Calculated properties

With SevenNet-0 (machine-learned potential), we obtain for Sr2ZrRuO6 (space group C2/m) a VRH shear modulus G of 50.80 GPa, a Young's modulus (Voigt–Reuss–Hill average) of 137.3 GPa, a Poisson's ratio (Voigt–Reuss–Hill average) of 0.351, a longitudinal sound speed in the polycrystalline material of 6.228 km/s, a v_t (polycrystal) of 2.981 km/s and a Debye temperature Θ_D from the average sound velocity of 419.5 K.